amorphous HfO2 with 6.7 OH per nm², functionalized through O-H* + Ru(cymene)(chd) → O-Ru(cymene)(chd·H)*, chd = cyclohexadiene, H2 adsorbed, A = 1.19 nm² per cell
functional: r²SCAN+rVV10
remark: one patch of a glass that a learned potential made
shortest distance from the molecule's H to the surface's O: 2.44 Å
net Bader charge of the adsorbed molecule: -0.01 e

TiN(100) (clean surface), reaction AlH3(NMe3) → AlH3* + NMe3* (AlH3(NMe3) = trihydrido(trimethylamine)aluminium), A = 1.16 nm² per cell
functional: RPBE//r²SCAN+rVV10
remark: not checked against measurements
reaction energy (from the separated reactants to the adsorbed products): -0.56 eV

clean tungsten (110) surface, reaction [C4H9S]* + AlEt3 → Et* + [C4H9S]AlEt2 (AlEt3 = triethylaluminium) at a full inhibitor layer of butanethiol (bound by BuSH → C4H9S* + ½ H2; 6.1 per nm²), less one molecule per cell,, A = 1.48 nm² per cell
functional: r²SCAN+rVV10
remark: not checked against measurements; from a constrained structure, not a true saddle; the reference layer relaxed to a lower form
transition-state energy (relative to the separated reactants): 0.51 eV
activation barrier (from the adsorbed state): 1.11 eV

clean copper (111) surface, reaction Ta(NMe2)5 → C10H29N5Ta* + H* (by C-H scission; Ta(NMe2)5 = pentakis(dimethylamido)tantalum) at a full inhibitor layer of aniline (bound by aniline → C6H6N* + ½ H2; 5.4 per nm²), less one molecule per cell,, A = 1.48 nm² per cell
functional: optB88-vdW//r²SCAN+rVV10
remark: not checked against measurements; from a constrained structure, not a true saddle
transition-state energy (relative to the separated reactants): 2.79 eV
activation barrier (from the adsorbed state): 3.67 eV
shift of the transition-state energy by the inhibitor (inhibited less uninhibited surface, each at its best site): 3.37 eV

β-Si3N4(0001) slab with surface densities of 6.0 nm⁻² for Cl and 6.0 nm⁻² for NH, reaction Ru(tmm)(CO)3 → Ru(tmm)(CO)2* + CO (Ru(tmm)(CO)3 = tricarbonyl(trimethylenemethane)ruthenium), surface cell area 1.50 nm², p = 10 Pa
functional: transition-state theory on HSE06-D3(BJ)//r²SCAN+rVV10
remark: r2SCAN+rVV10 missed its lab check on sticking probabilities
log10 of the net rate per site in s⁻¹, ignoring competing reactions (150 °C): -16.5
log10 of the net rate per site in s⁻¹, ignoring competing reactions (250 °C): -13.2
log10 of the net rate per site in s⁻¹, ignoring competing reactions (350 °C): -11.0
log10 of the net rate per site in s⁻¹, ignoring competing reactions (450 °C): -9.3

clean molybdenum (110) surface, reaction C8H17S* + H2 → OctSH + H* at a full inhibitor layer of 1-octanethiol (bound by OctSH → C8H17S* + ½ H2; 5.9 per nm²), surface cell area 1.54 nm², p = 10 Pa
functional: transition-state theory on rev-vdW-DF2//r²SCAN+rVV10
remark: r2SCAN+rVV10 missed its lab check on layers' densities and losses; a higher saddle may lie on the way
log10 of the reverse rate constant in s⁻¹ (250 °C): 9.2
log10 of the reaction probability per collision (250 °C): -20.1

a-SiO2 with a surface OH coverage of 4.1 per nm², reaction [C6H5O]* + MoCl5 → Cl* + [C6H5O]MoCl4 at a full inhibitor layer of phenol (bound by phenol + OH* → C6H5O* + H2O; 4.1 per nm²), less one molecule per cell,, surface cell area 1.45 nm², p = 10 Pa
functional: transition-state theory on r²SCAN+rVV10
remark: not checked against measurements; an unconfirmed saddle; one patch of a glass that a learned potential made; the slab has a lower form; with estimated vibrations
log10 of the net rate per site in s⁻¹, ignoring competing reactions (250 °C): -9.4
log10 of the net rate per site in s⁻¹, ignoring competing reactions (400 °C): -7.6
log10 of the net rate per site in s⁻¹, ignoring competing reactions (550 °C): -6.5

amorphous Al2O3 with 7.2 OH per nm², carrying the product of O-H* + MoO2Br2 → O-MoO2Br* + HBr, reaction MoO2Br* + H2 → MoHOBr(OH)*, surface cell area 1.11 nm², p = 10 Pa
functional: transition-state theory on ωB97M-V//r²SCAN+rVV10
remark: not checked against measurements; one patch of a glass that a learned potential made; the product can fall back, so it assumes a further step that takes 1 s; the slab has a lower form; with estimated vibrations
log10 of the net rate per site in s⁻¹, ignoring competing reactions (150 °C): -18.2
log10 of the net rate per site in s⁻¹, ignoring competing reactions (250 °C): -14.9
log10 of the net rate per site in s⁻¹, ignoring competing reactions (350 °C): -14.2
log10 of the net rate per site in s⁻¹, ignoring competing reactions (450 °C): -13.8